DFT results

KMgAlBr6 [P-31c, trigonal] / r2SCAN+rVV10 / distance to the next valence band: 0.00 eV
RbYSe2 [R-3m] / r2SCAN+rVV10 / distance to the next valence band: 0.00 eV
ordered Cd0.5Zn0.5S [R3m, rhombohedral] / DFT-r2SCAN / distance to the next valence band: 0.00 eV
BaAl2O4 [P2_12_12_1, orthorhombic] / DFT-r2SCAN / distance to the next valence band: 0.00 eV